W on Hf's site in HfO2 (Pca21) (charge 0, spin 1, about C1 symmetry, nucleus: O with 1 W at 2.10 Å and 3 Hf at 2.15 to 2.25 Å, 2.1 Å from the atom with the most spin) was studied in r²SCAN on HSE06 geometries (remark: the electron may be partly the host's own), where its ¹⁷O quadrupole coupling constant equals 1.63 MHz and its N↑ − N↓ in the atom's Voronoi cell equals 0.064 electrons.
Within r²SCAN on HSE06 geometries, a pair made of fluorine on the oxygen site and gallium on the aluminum site (FO–GaAl) in theta-Al$_2$O$_3$ (No. 12) (charge 0, spin 1/2, on the Al site with 4 O at a mean 1.77 Å and the O site with 3 Al at a mean 1.83 Å, about Cs symmetry, nucleus: O with 3 Al at 1.77 to 1.88 Å, 3.46 Å from the atom with the most spin, mean of 2 alike) (remark: this charge is never the stable one) is found to have a ¹⁷O quadrupole coupling constant of 3.19 MHz and a N↑ − N↓ in the atom's Voronoi cell of 0.008 electrons.